DFT results

Within DFT-HSE06, Ta substituting for Nb (8-fold site) in Ti2Nb5Mo [I4/mmm] (10% Ta) is found to have a DOS within ~0.4 eV of E_F of 1.124 states/eV per atom.
Within DFT-PBEsol, a neutral native Sb interstitial (Sb_i) in Zr10AlSnSb4 [C2, monoclinic] (supercell size: 32 atoms) is found to have a DOS within ~0.4 eV of E_F of 0.689 states/eV per atom.
Within DFT-HSE06, NbMnNiGa [F-43m, cubic] is found to have a DOS within ~0.4 eV of E_F of 0.520 states/eV per atom.
Within HSE06+D3(BJ), a neutral vacant Se site (Va_Se) (site 4 of 5) in Zr2TaSe5Te [P1, triclinic] (supercell size: 36 atoms) is found to have a DOS within ~0.4 eV of E_F of 0.286 states/eV per atom.
A neutral native Nb interstitial (Nb_i) in HfNbInC [P-3m1, trigonal] (supercell size: 32 atoms) was studied in DFT-HSE06, where its DOS within ~0.4 eV of E_F equals 0.315 states/eV per atom.
Within DFT-HSE06, In substituting for Mn in theta-MnN [I4/mmm] (1 in 16) is found to have a DOS within ~0.4 eV of E_F of 0.186 states/eV per atom, a spin polarisation in the vicinity of the Fermi level of 15.66 %, a net spin magnetic moment per cell of 4.588 μB and a largest atomic spin magnetic moment of 3.784 μB.
Within r2SCAN+D3(BJ), V2CS2 [P-3m1, trigonal] is found to have a DOS within ~0.4 eV of E_F of 0.348 states/eV per atom.
Within optB88-vdW, TaPt2S3Se3 [P3m1] is found to have a DOS within ~0.4 eV of E_F of 0.252 states/eV per atom.